Calculated properties

* zinc-blende BP in F-43m, Ca on B's site: DD-RSH-CAM (remark: this method missed its lab check) highest stable charge 1 e, lowest stable charge -1 e
* oxidative attack of aqueous HO2⁻ on the Si–Sn bond of the SiH2(OH)–SnH3 cluster model of SiGeSn, 3 further explicit waters, etchant at 1 mol/L, multistep oxidation: r2SCAN-D4/SMD//B3LYP-D4 (remark: this method missed its lab check) Gibbs energy of the intermediate relative to the separated reactants (adduct, 25 °C) -29.2 kJ/mol, Gibbs energy of the second transition state relative to the separated reactants (Sn-O forms, Si-Sn breaks, O-O breaks and H transfer, 25 °C) -22.7 kJ/mol
* HfO2/SiO2 gate stack on Si(110), O atom (bonded to 3 Hf at 2.01 to 2.21 Å; 2.9 Å from the defect's centre; 2.9 Å into the amorphous HfO2 from the SiO2/HfO2 interface nearest the channel's upper face) at an O vacancy (charge 0; 3.5 Å into the amorphous HfO2 from the SiO2/HfO2 interface nearest the channel's upper face) in a stack: PBEsol ΔSCF on HSE06 geometries (remark: atoms' shifts narrowly missed their lab check; one small model of the interface; not converged with the cell's size) core-level O 1s binding-energy shift (relative to the same atom without the defect) -0.13 eV, initial-state part of the O 1s shift (relative to the same atom without the defect) -0.02 eV
* Re in #194, palladium diffusion by exchange with a vacancy, on Re's site, paired with a vacancy of Re: DFT-r2SCAN (remark: not checked against measurements) migration barrier (within the (001) plane) 1.88 eV, upper bound on the migration barrier (in all three dimensions) 1.97 eV, top of the highest hop in which the guest moves (above the lowest guest-vacancy pair) 1.88 eV, solute-vacancy binding energy (positive if they attract) 0.09 eV
* CoH(PF3)4 adsorbed on Co/Si-terminated CoSi(100) precovered with 14.1 Si per nm², 1.56 nm² cell: rev-vdW-DF2 (remark: this method missed its lab check on clean surfaces) adsorption energy (negative if bound) -0.65 eV, change in adsorption energy from the clean surface (positive if weaker) 0.07 eV
* gaseous ReO2H, name: hydridodioxorhenium: G0W0@ωB97X-D3(BJ)//ωB97X-D3(BJ) (remark: not checked against measurements; a ground state's spin is unsure) binding energy of occupied level 13 (counted from the highest, with levels of like energy grouped) 15.2 eV, binding energy of occupied level 14 (counted from the highest, with levels of like energy grouped) 15.6 eV, binding energy of occupied level 15 (counted from the highest, with levels of like energy grouped) 28.7 eV, binding energy of occupied level 16 (counted from the highest, with levels of like energy grouped) 29.9 eV
* As dangling bond (backed by three Ga) near the interface of HfO2 on GaAs(110), 1.3 Å into the GaAs from interface 1, the upper (110) face of GaAs against HfO2, total charge +1, reaction: As-H + H in a bond of the channel → bare As + H2: HSE06 + transition-state theory with a kT/h prefactor (remark: one path at one site in one model; the bonds that change differ from those named; not checked against measurements) log10 of the zero-point-corrected forward rate per second (at 125 °C) -10.3, log10 of the zero-point-corrected forward rate per second (at 400 °C) -0.6
* amorphous multicomponent oxide with In, Ga and Zn cations in a mole ratio of 1:3:6, Ga atom (with a share of the trapped electrons; neighbours O at 1.88, 1.91 and 1.92 Å; nearest metal Zn at 2.56 Å; 1.56 Å from the defect) at an O vacancy (charge 0; the missing O was bonded to 1 Ga and 3 Zn; nearest metals Zn at 1.4 Å, Ga at 1.6 Å, Zn at 2.4 Å, Zn at 2.6 Å and Zn at 3.3 Å): LAK on r2SCAN geometries (remark: such values missed their lab check; a learned potential made the glass; includes a lasting rearrangement of the glass) quadrupole coupling C_Q of ⁷¹Ga -20.3 MHz, field-gradient asymmetry η 0.27
* gaseous PbBr2, name: lead dibromide: binary-encounter-Bethe (BEB) theory on G0W0 levels//ωB97X-D3(BJ) (remark: this method missed its lab check; too low, as an outer core shell is left out) peak total electron-impact ionization cross section 13.7 Å²
* β-Si3N4 in #176, hafnium–vacancy complex (Hf_Si–V_N), in its lowest form at each charge: DFT-r2SCAN (remark: not checked against measurements) transition level above valence band (+1/0) 1.53 eV, pressure coefficient of the transition level's height above the valence band (+1/0) 9 meV/GPa, pressure coefficient of the transition level's depth below the conduction band (+1/0) 6 meV/GPa
* pristine (100) facet of TiN, one impact of a neutral 50 eV Ar atom, incident at 75° from the normal, on a line that passes 1.24 Å from N at the top and 1.97 Å from Ti 0.2 Å below the top, slab at 0 K, at the moment of the greatest force on the projectile: RPBE on r2SCAN geometries (remark: not checked against measurements; one trajectory, not a mean) potential energy (relative to the slab at rest and the projectile far away) 5.50 eV
* a-HfO2/1L-WS2 heterostructure, O atom (bonded to 1 H at 0.96 Å and 3 Hf at 2.22 to 2.33 Å; bonded to the added H; 6.0 Å into the amorphous HfO2 from the interface) at interstitial H (charge +1; 5.8 Å into the amorphous HfO2 from the interface) in a stack: HSE06 ΔSCF on HSE06+D3(BJ) geometries (remark: atoms' shifts narrowly missed their lab check; one small model of the interface) core-level O 1s binding-energy shift (relative to the mean line inside the amorphous HfO2 without the defect) 1.93 eV
* substitutional Au on the Mo site in amorphous Mo2C, mean over sites: PBEsol on r2SCAN geometries (remark: not checked against measurements; a learned potential made the glass; some hops end in hardly any well; some hops differ from the host atom's; sites were chosen for an easy hop of the host's atom) activation energy of the vacancy hop relative to Mo's own (barrier difference less binding) -1.14 eV
* an extra W atom in amorphous Ta3N5, charge +2, Fermi level at mid-gap, mean over cells' lowest sites: DFT-r2SCAN (remark: not checked against measurements; a learned potential made the glass; charge or spin leaves the guest in some cells; the glass settled further in some cells) solution energy (against bulk W) -2.77 eV, solution energy (against a free W atom) -10.69 eV
* clean In0.5Ga0.5As(110) slab, S atom (in F3S, which has no bond to the surface; bonded to 3 F) of reacted SF6 (split into F3S (with no bond to the surface), F (on In), F (on As) and F (on Ga)), coverage 0.69 per nm²: r2SCAN on r2SCAN+rVV10 geometries (remark: the alloy is an ordered stand-in; other products may be lower; less sure, as electrons probably drifted into a level that the hole pulls down; a charge-transfer final state, so the main line may lie higher) Bader charge of S (with the core hole, counting its charge) 2.08 e, adsorbate's gain of Bader electrons with the core hole (which overstates the charge transfer) 0.67
* amorphous multicomponent oxide with In, Ga and Zn cations in a mole ratio of 4:1:1, O atom (bonded to 3 In; 3.61 Å from the defect) at an O vacancy (charge 0; the missing O was bonded to 3 In; nearest metals In at 1.5 Å, In at 2.3 Å, In at 2.8 Å, In at 3.8 Å and In at 3.9 Å): HSE06 on r2SCAN geometries (remark: such values missed their lab check; a learned potential made the glass; includes a lasting rearrangement of the glass) quadrupole coupling C_Q of ¹⁷O 5.43 MHz
* amorphous form of Ga2O3, O atom (bonded to 3 Ga; 2.64 Å from the defect) at an O vacancy (charge 0; the missing O was bonded to 3 Ga; nearest metals Ga at 1.5 Å, Ga at 1.6 Å, Ga at 2.1 Å, Ga at 3.2 Å and Ga at 3.4 Å): DFT-r2SCAN (remark: not checked against measurements; a learned potential made the glass; with the core hole its sign may differ) initial-state O 1s binding-energy shift (relative to its element's mean in the defect-free film) 0.62 eV, initial-state O 1s binding-energy shift (relative to the same atom without the defect) 0.55 eV
* isolated P atom adsorbed on the basal plane of single-layer 1T-ZrS2: r2SCAN+rVV10 distance to the nearest S atom (at the easiest hop's saddle) 2.07 Å, height above the clean surface's outermost atom (at the easiest hop's saddle) 0.97 Å, Bader charge (at the easiest hop's saddle) 0.13 e, magnitude of its Hirshfeld spin moment (at the easiest hop's saddle) 0.37 μB
* amorphous In-Ga oxide (In:Ga = 1:1), O atom (bonded to 3 In and 1 Ga; 2.80 Å from the defect) at an O vacancy holding one H (charge -1; as H on metal; the missing O was bonded to 3 In and 1 Ga; nearest metals Ga at 1.5 Å, In at 2.4 Å, In at 2.4 Å, In at 2.5 Å and Ga at 3.6 Å): DFT-r2SCAN (remark: not checked against measurements; a learned potential made the glass; it may ionize in a larger cell; metals trap two of the electrons, and in HSE06 such forms are almost never as stable as charge +1; without the cell's charged background, about 0.2 eV higher per unit of positive charge; with the core hole its sign may differ) initial-state O 1s binding-energy shift (relative to its element's mean in the defect-free film) 0.04 eV, initial-state O 1s binding-energy shift (relative to the same atom without the defect) -0.01 eV
* wurtzite AlN:Si with 6.25% cation-site substitution and 2.08% of cation sites vacant for charge compensation, (0001) film at -1% biaxial strain, one quasi-random Al44Si3N48 cell, uniform polarization reversal through the layered hexagonal structure: r2SCAN+rVV10 (remark: not checked against measurements) switching barrier 480.6 meV per formula unit, energy of the reversed state relative to the start, with the dopants left in place -0.3 meV per formula unit, spontaneous polarization (half the charge switched along c) 141.4 μC/cm²
* thermal ALD of TiSi2 on Si/Ti-terminated C54-TiSi2(131) (axes a < b < c) from Ti(CH3CH(CH3)O)4, then SiCl4, then H2, doses: 10 Pa for 2 s then 100 Pa for 10 s then 100 Pa for 10 s, with 5 s purges: a mean-field microkinetic model on optB88-vdW//rev-vdW-DF2 (worse than guessing on published processes) (remark: this model missed its lab check; growth from the precursor alone may be false; the model has no sink for the precursor's carbon, so any that stays limits growth; saturation is unsure, as dense layers rebuild the surface; no growth of TiSi2, with solid SiC favoured; that may be false, as this functional puts deposition too far uphill) net Si growth per cycle (100 °C) 0.00 atoms/nm², net Ti growth per cycle (100 °C) 0.00 atoms/nm², net Si growth per cycle (200 °C) 0.0070 atoms/nm², net Ti growth per cycle (200 °C) 0.00 atoms/nm²
* one H2O molecule on free-standing graphene with a trivacancy: r2SCAN+rVV10 (remark: r2SCAN+rVV10 missed its lab check on the few such cases measured; bonds of the sheet break open; one such state, which may not be the lowest) energy relative to the free gas (dissociated and chemisorbed) -3.59 eV
* reaction TaH(NH3)Cp2* → TaHCp2* + NH3* on N-terminated ε-TaN(10-11): harmonic transition-state theory on RPBE//rev-vdW-DF2 (remark: an adsorbate's ring lies on the surface, and has nearly left its metal; the barrier may be far too high, as the path may not begin at the reactant's lowest pose) log10 of the forward rate constant in s⁻¹ (200 °C) 7.7, log10 of the forward rate constant in s⁻¹ (300 °C) 8.7, log10 of the forward rate constant in s⁻¹ (400 °C) 9.4, log10 of the backward rate constant in s⁻¹ (300 °C, per site at unit coverages) -5.3
* clean Rh(111) surface, band of the in-plane vibration of H bonded to three Rh (the higher in wavenumber of 2 such; 2 modes per cell) at the reacting site after the step H2 → H* + H* (H2 dissociates at a bond to H), 1.0 nm² cell: rev-vdW-DF2 (remark: such values missed their lab check in r2SCAN+rVV10; the product may have lower forms) harmonic wavenumber (intensity-weighted mean) 790 cm-1
* hydroxylated monoclinic HfO2(-111) with terminal and bridging OH densities of 2.3 and 2.3 nm⁻² respectively, band of the O-H stretch of hydrogen-bonded OH bonded to two Hf (the lower in wavenumber of 2 such; one mode per cell) at the reacting site after the step O-H* + MoOCl4 → O-MoOCl3* + HCl, 1.3 nm² cell: DFT-PBEsol (remark: other bonds also changed, which the equation doesn't show; the product may have lower forms) mean length of the stretching bonds 1.002 Å
* cubic BN, carbon–vacancy complex (C_B–V_B), charge +1, spin 3/2, about Cs symmetry, nucleus: C with 4 N at 1.45 to 1.52 Å, part of the defect, 4.08 Å from the atom with the most spin: r2SCAN on HSE06 geometries (remark: in a test radical the isotropic part was over 25% off the all-electron value) isotropic ¹³C hyperfine coupling a -5.69 MHz, axial ¹³C hyperfine coupling b (A∥ = a + 2b) 0.61 MHz
* gas-phase protolysis Sc(Me-amd)3 + H2O2 → Sc(Me-amd)2(OOH) + HMe-amd, HMe-amd: N,N'-dimethylacetamidine, Me-amd: N,N'-dimethylacetamidinate: transition-state theory with Eckart tunneling on ωB97M-V//ωB97X-D3(BJ) (remark: this method missed its lab check on rates; overstated, as the saddle lies below the reactants) log10 of the rate constant in cm³ molecule⁻¹ s⁻¹ (100 °C, high-pressure limit) -9.5, log10 of the rate constant in cm³ molecule⁻¹ s⁻¹ (200 °C, high-pressure limit) -10.2, log10 of the rate constant in cm³ molecule⁻¹ s⁻¹ (300 °C, high-pressure limit) -11.1, log10 of the rate constant in cm³ molecule⁻¹ s⁻¹ (400 °C, high-pressure limit) -11.7
* Ir in #225, brittle cleavage along a (111) sheet of Mg solutes occupying Ir lattice sites, 3.91 Mg per nm² or 1 per 4 primitive cells of the plane, neutral cell, cut between atomic planes 2.22 Å apart: RPBE on rescaled r2SCAN geometries (remark: not checked against measurements) relaxed work of separation (both faces together) 4.00 J/m²
* α-cristobalite SiO2(101) with 4.9 single silanols per nm², C atom (in C8H19HfN2O2; bonded to 3 H and N; one of 2 alike) of the adsorbed product of the step O-Hf(NEtMe)3* + AcOH → O-Hf(NEtMe)2(OAc)* + HNEtMe (earlier: Hf(NEtMe)4 binds at O-H and loses NEtMe as HNEtMe), coverage 0.61 per nm²: r2SCAN on r2SCAN+rVV10 geometries (remark: the product may have lower forms) Bader charge of C (ground state) 0.39 e, Bader charge of C (with the core hole, counting its charge) -0.76 e, adsorbate's gain of Bader electrons with the core hole (which overstates the charge transfer) 0.08
* amorphous multicomponent oxide with In, Ga and Zn cations in a mole ratio of 1:3:2, O atom (bonded to 1 Ga and 2 Zn; to 1 Ga and 3 Zn without the defect; 3.18 Å from the defect) at interstitial H (charge -1; as a hydroxyl; nearest metals Ga at 2.4 Å, Zn at 2.4 Å, In at 2.7 Å, Ga at 3.0 Å and Ga at 3.0 Å): DFT-r2SCAN (remark: such values missed their lab check; a learned potential made the glass; metals trap two of the electrons, and in HSE06 such forms are almost never as stable as charge +1) quadrupole coupling C_Q of ¹⁷O 3.73 MHz, field-gradient asymmetry η 0.55
* p(2×2)-O on Ru(0001) at a quarter monolayer in hcp hollows, band of the symmetric C-H stretch of CH3 bonded to Ru (one mode per cell) at the reacting site after the step InMe3 → InMe2* + Me*, 1.0 nm² cell: r2SCAN+rVV10 (remark: the product may have lower forms) mean length of the stretching bonds 1.100 Å, Cartesian force constant between the bond's two atoms (along the bond) 28.4 eV/Å²
* wurtzite GaN in P63mc, Cd on Ga's site next to In on Ga's site, charge 0, spin 1/2, about Cs symmetry, nucleus: In with 4 N at 2.10 to 2.11 Å, part of the defect, 5.15 Å from the atom with the most spin: DD-PBE0 on HSE06 geometries (remark: the isotropic part lacks core polarization) isotropic ¹¹⁵In hyperfine coupling a -77.0 MHz, axial ¹¹⁵In hyperfine coupling b (A∥ = a + 2b) 5.94 MHz